Simulation summary

| Formula | Case | Method | Remark | Change in ionisation energy from the bare film (from the bulk band edge, mean of both faces) [eV] |
|---|---|---|---|---|
| a free-standing (011) film of 8 cation layers cut from polar orthorhombic (Pca21) ZrO2 | polar axis c, 1×2 cell, with 1 × (OH⁻ added on the positive face and H⁺ added on the negative face) per 76 Å² cell | one-shot HSE06 on r²SCAN+rVV10 orbitals and geometries | not checked against measurements; the bare film is only metastable; sensitive to the arrangement of H | 0.49 |
| a free-standing (101) film of 4 cation layers cut from polar orthorhombic (Pca21) Hf0.5Zr0.5O2 | polar axis c, Hf and Zr in alternate planes, with 1 × (OH⁻ added on the positive face and H⁺ added on the negative face) per 37 Å² cell | HSE06 on r²SCAN+rVV10 geometries | not checked against measurements; the bare film is only metastable; sensitive to the arrangement of H | 0.08 |
| unsupported 6-cation-layer (010) slab cleaved from ferroelectric o-HfO₂ (Pca21) | P ∥ c, 1 H₂O(ads) per face, 26 Å² cell | HSE06 on r²SCAN+rVV10 geometries | not checked against measurements; the bare film is only metastable; sensitive to the arrangement of H | -0.84 |